- Si (Fd-3m) with Ti on 1.56% of the Si sites (7.7×10²⁰ cm⁻³), periodic array of neutral dopants, at the undoped r2SCAN lattice, no spin-orbit coupling: HSE06 on r2SCAN geometries (remark: not checked against measurements) mean energy of the Ti d level in the valence band (above the valence band edge) -0.79 eV, bottom of the Ti d level in the valence band (above the valence band edge) -0.79 eV, top of the Ti d level in the valence band (above the valence band edge) -0.79 eV, filling of the Ti d level in the valence band 100 %, share on Ti of the Ti d level in the valence band 26 %